Simulation summary

At the RPBE level, HCl on an otherwise clean Rh(111) surface (coverage 1.01 per nm², reacted: split into Cl (on Rh) and H (on Rh), 1 Cl-H bond opened) (remark: the same calculation in r2SCAN+rVV10 missed its lab check; other products may be lower) shows an E_ads for reactive adsorption from the gas phase (negative if exothermic) of -1.19 eV.
At the r2SCAN meta-GGA level, a Zn atom (bonded to 4 O; 3.90 Å from the defect) at an O vacancy holding one H (charge -1; as H on metal; the missing O was bonded to 4 Zn; nearest metals Zn at 1.7 Å, Zn at 2.1 Å, Zn at 2.2 Å, Zn at 2.7 Å and Ga at 3.1 Å) in a-Ga-Zn-O (cation ratio Ga:Zn = 1:5) (remark: such values missed their lab check; a learned potential made the glass; it may ionize in a larger cell; metals trap two of the electrons, and in HSE06 such forms are almost never as stable as charge +1) shows a ⁶⁷Zn quadrupole coupling constant (C_Q) of -14.9 MHz and an EFG asymmetry parameter η of 0.68.
At the r2SCAN+rVV10 level, the reaction Si-O + HCl → Si-Cl + H-O of one molecule with one Si-O bond in non-crystalline silicon oxycarbide containing 9 atom % C but no H (simulation cell Si42C10O64) (at one 1.66 Å bond picked as typical, with the attacked Si bonded to 3 O and 1 C, and the leaving O to 2 Si at an angle of 129° to the bond, before the molecule comes) (remark: the glass is a bond-switching model) shows a net Bader charge of the silicon atom under attack of 3.14 e and a Bader charge q(O) of the leaving atom of -1.63 e.
According to ωB97X-D3(BJ), the gas-phase complex of MoO2Br2 with SiH3OH prior to their reaction to form MoO(OSiH3)(OH)Br2 (singlet; second reactant: a molecular model of a lone silanol, in its smallest model; surface modeled: silica) has a ΔS(298 K, 1 bar) relative to separated reactants of -156.0 J/(mol K) and a Hirshfeld partial charge summed over the first reactant's atoms of -0.09 e.
At the rev-vdW-DF2//r2SCAN+rVV10 level, initially clean RuAl(110) after adsorption of 1.0 N atoms per nm² (A = 1.00 nm² per surface cell) (remark: r2SCAN+rVV10 missed its lab check on level shifts; r2SCAN+rVV10's magnetism here may be an artefact) shows a φ of 5.05 eV and a change in work function from the unmodified surface of 0.12 eV.
According to r2SCAN+rVV10//rev-vdW-DF2, the reaction CNC(CH2)NC* → CH2CNC* + CN* on Ru(0001) precovered with 3.9 CN per nm² (1.02 nm² cell) (remark: not checked against measurements; the layer rearranges into a higher form than its reference, and a lower one may exist) has a ΔE_rxn (species adsorbed separately) of 0.67 eV.
At the HSE06 (partly with r2SCAN force constants) + T-matrix and Boltzmann transport level, fluorine on a lattice site in diamond (C) (q = +2, S = 1/2, n_def = 1 × 10²⁰ cm⁻³, no scattering by free electrons or holes) (remark: the same calculation in r2SCAN missed its lab check on dopants that give free carriers; leaves out scattering by the defect's spin or reorientation; from a small supercell, whose images affect the defect strongly) shows a reduction in lattice thermal conductivity at 300 K of 75 % and a thermal resistivity increment ΔW (300 K) of 1.2 m K/kW.
According to rev-vdW-DF2, dimethylaluminium chloride adsorbed on adsorbate-free Ti(0001) (0.84 intact molecules per nm²) (remark: the same calculation in r2SCAN+rVV10 missed its lab check; the program warned about an electronic state; at best metastable, as a reacted form is lower in r2SCAN+rVV10) has an adsorption energy relative to half a free dimethylaluminum chloride molecule, [AlMe2Cl]2 of -1.72 eV.
According to GGA-PBEsol, W-site Co impurity at the mixed dislocation (b = 1/2⟨111⟩, character angle 71°) in W in No. 229 (b = 1/2⟨111⟩, ξ ∥ ⟨111⟩, (110) glide plane, defect repeated periodically every 8.2 Å along the line) (remark: the same calculation in r2SCAN missed its lab check) has an E_b to the dislocation, positive if attractive of 1.61 eV.
According to r2SCAN-D4//PBE0-D3(BJ), the gas-phase reaction SiMe3(OEt) + HF → SiMe2F(OEt) + CH4 has an enthalpy of reaction at 298 K of -165.4 kJ/mol.
At the HSE06 hybrid DFT level, Pca2₁ HfO2 with 6.25% Dy on cation sites, compensated by vacancies on 1.56% of O sites (0 GPa, Hf30Dy2O63 quasirandom supercell, single configuration) (remark: not checked against measurements) shows an a lattice parameter of 5.262 Å, a unit-cell dimension along the b axis of 5.051 Å and a unit-cell dimension along the c axis of 5.092 Å.
At the r2SCAN meta-GGA level, a Zn atom (bonded to 4 O; 3.48 Å from the defect) at an O vacancy (charge +2; the missing O was bonded to 1 Ga and 2 Zn; nearest metals Ga at 1.8 Å, Zn at 2.1 Å, Zn at 2.2 Å, Ga at 3.2 Å and Zn at 3.5 Å) in a-Ga-Zn-O (cation ratio Ga:Zn = 1:1) (remark: not checked against measurements; a learned potential made the glass; without the cell's charged background, about 0.2 eV higher per unit of positive charge; with the core hole its sign may differ) shows an initial-state Zn 1s core-level shift (CLS) from the mean Zn binding energy in the defect-free film of 0.55 eV and an initial-state zinc 1s core-electron binding energy minus that of the same atom without the defect of 0.13 eV.
According to HISS, interstitial tungsten in 4H-SiC (total magnetic moment 1 μB for q = +1 and 0 μB for q = 0) has a generalised configuration coordinate offset ΔQ between the +1 and 0 charge states of 1.52 amu^½ Å and a maximum atomic displacement between charge states +1 and 0 of 0.10 Å.
At the r2SCAN+rVV10//rev-vdW-DF2 level, the surface dissociation step Ti(NH3)F4* + * → Ti(NH2)F4* + H* on N/Ti-terminated TiN(100) (remark: the same calculation in rev-vdW-DF2 missed its lab check) shows an activation energy from the adsorbed reactant of 1.49 eV.
At the LC-ωPBE-D3(BJ)/SMD//B3LYP-D4 level, the aqueous Ge–O cleavage reaction between F⁻ and GeF3-OSiH3 (a molecular model of the oxide of SiGe) (associative alternative to the lowest reaction path identified, at 1 M etchant with 3 more explicit waters) (remark: this method missed its lab check; rough, as a constrained structure stands in for a saddle) shows a Gibbs energy of activation at 25 °C taken as the largest increase from the reactants or any preceding minimum of 42.5 kJ/mol.
At the a collision-limit estimate on ωB97M(2)//PBE0-D3(BJ) level, the gas-phase reaction ZnH(SiH3) → Zn(SiH3) + H (remark: not checked against measurements) shows a log10(k∞,max/s⁻¹) at 200 °C of -18.7, a log10(k∞,max/s⁻¹) at 300 °C of -12.5 and a log10(k∞,max/s⁻¹) at 400 °C of -8.1.